When Gd3AlO6 (Cmc21) (compare: mixture) is calculated with RPBE, the RPBE band gap is 3.14 eV.

We ran RPBE on Al₃TaZr₄ (I4/mcm) (compare: elements) and found that its RPBE band gap is 0.00 eV.

When Rh₂CaO₄ (Pnma) (compare: elements) is calculated with RPBE, the RPBE band gap is 0.73 eV.

When Pt₃Nd (Pm3̄m) (compare: structure) is calculated with RPBE (remark: 4f levels left out), the RPBE band gap is 0.00 eV.

When C49 HfSi2 (Cmcm) (compare: mixture) is calculated with RPBE, the RPBE band gap is 0.00 eV. In the lab, it shows a band gap of 0 eV (metallic, no gap).

When In₉Ag₁₇ (Cm) (compare: mixture) is calculated with RPBE, the RPBE band gap is 0.00 eV.

We ran RPBE on InCu₂O₄ (I4₁/a) (compare: mixture) and found that its RPBE band gap is 0.00 eV.